Al2Ir (I41/amd)
functional: SG4
volume: 15 Å3/atom